{"formula": "otherwise H-covered Si(001)-2×1", "case": "band of the Ge-Cl stretch of Cl bonded to Ge (one mode per cell) at the reacting site before the step Cl* + H* → HCl(g) (with one atom from each of two neighbouring top atoms that aren't dimerised (GeH-Cl and GeH-H); each site atom also has an outer H), 2.4 nm² cell", "xc": "PBEsol", "d_avg of the bonds involved in the stretching mode [Å]": 2.189}
{"formula": "c-BN", "case": "Si_i defect, BTE-RTA at 300 K, neutral defect density of 1e20 cm^-3", "xc": "PBEsol (partly with r²SCAN force constants) + T-matrix and Boltzmann transport", "remark": "the same calculation in r2SCAN missed its lab check; from a small supercell, whose images affect the defect strongly", "frequency below which phonons contribute 50% of κL [THz]": 9.1, "phonon mean free path ℓ at which the normalised accumulated κ is 50% [nm]": 78}
{"formula": "a-In-Ga-Zn-O (In:Ga:Zn = 2:1:2) containing an O_i defect", "case": "peroxide-type site, coordination in charge state 0: O_a (Ga 2.05 Å, In 2.24 Å), O_b (Ga 1.91 Å, In 2.21 Å)", "xc": "HSE06", "remark": "a learned potential made the glass; not checked against measurements, and a related check on crystals missed; the RPA puts such levels lower in energy; one site in one model", "(2-/0) CTL below the CBM [eV]": 0.70}
{"formula": "bare amorphous InGaZnO4", "case": "F atom (bonded to Si, and to Zn of the surface) of intact adsorbed SiF4, coverage 0.86 per nm²", "xc": "HSE06 ΔSCF on r²SCAN+rVV10 geometries", "remark": "not checked against measurements; one small patch, and a learned potential made the glass", "F 1s binding energy shift relative to F bonded to Si in gas-phase SiF4 [eV]": -2.99}
{"formula": "Kr–Sb pair (neutral atoms, isolated)", "case": "lowest-energy state found, ratio of the interatomic potential to the unscreened nuclear repulsion", "xc": "scalar-relativistic r²SCAN", "remark": "not checked against measurements", "interatomic screening function at 2.2 Å separation": 0.000293, "interatomic screening function at 2.4 Å separation": 0.000204, "interatomic screening function at 2.6 Å separation": 0.000153, "interatomic screening function at 2.8 Å separation": 9.23e-05, "interatomic screening function at 3 Å separation": 5.44e-05, "interatomic screening function at 3.25 Å separation": 2.67e-05}
{"formula": "wurtzite Al0.67Sc0.33N with La on 16.7% of the cation sites", "case": "(0001) film at +1% biaxial strain, one quasi-random Al24Sc16La8N48 cell", "xc": "PBEsol", "remark": "the same calculation in r2SCAN+rVV10 missed its lab check", "k_t² [%]": 18.1}
{"formula": "regular Si-Si bond with added H near the interface of Si4O5N2 on Si(001)", "case": "1.0 Å on the silicon side of interface no. 1", "xc": "HSE06", "remark": "one site in one model; the defect moves or rebonds away from this site; this method missed its lab check", "isotropic 29Si hyperfine splitting constant of the atom bearing the most spin density, in the 0 charge state [MHz]": -119.0}
{"formula": "gas-phase ion-pair dissociation e⁻ + SnI2 → SnI⁺ + I⁻ + e⁻", "xc": "CCSD(T)//ωB97X-D3(BJ)", "remark": "not checked against measurements", "thermochemical onset at 0 K [eV]": 6.60}